We ran rigid-ion Morse (force field) on Mg2GeSi2O8 in C2/m and found that its elastic Debye temperature is 712.2 K.
We ran r2SCAN on Zn3Al4Ga in R-3m (remark: doubtful) and found that its elastic Debye temperature is 297.8 K.
When CsKPtTe2 in Imm2 is calculated with PBEsol, the elastic Debye temperature is 112.8 K.
We ran SevenNet-l3i5 (machine-learned potential) on AgPt3AlGa in Pmc21 and found that its elastic Debye temperature is 208.0 K.
We ran MACE-MPA-0 (machine-learned potential) on LaLu5IrTe2 in Amm2 and found that its elastic Debye temperature is 179.3 K.
When In2Cu2Sn in C2/c is calculated with r2SCAN, the elastic Debye temperature is 239.6 K.
When Sn4Ge4TeSSe6 in Pm is calculated with SevenNet-l3i5 (machine-learned potential), the elastic Debye temperature is 167.5 K.
We ran PBEsol on double perovskite La2NiTiO6 and found that its elastic Debye temperature is 485.5 K.
When CsRbPb2Bi2 in Imm2 is calculated with PBEsol, the elastic Debye temperature is 106.0 K.
We ran r2SCAN on SrPdO3 in Cmcm and found that its elastic Debye temperature is 493.4 K.
We ran PBEsol on KAgF6 in R-3m and found that its elastic Debye temperature is 185.0 K.
When Ba2SrSnO in P4/mmm is calculated with PBEsol, the elastic Debye temperature is 247.1 K.
When SrPtAuAl5 in Imm2 is calculated with PBEsol, the elastic Debye temperature is 343.5 K.
We ran PET-OMat-S (machine-learned potential) on MnNiZnCd5 in Amm2 and found that its elastic Debye temperature is 242.4 K.
We ran PBEsol on Sc5Bi in Cmmm and found that its elastic Debye temperature is 278.5 K.
We ran PET-OMat-S (machine-learned potential) on InAl4P2As3 in Cm and found that its elastic Debye temperature is 379.1 K.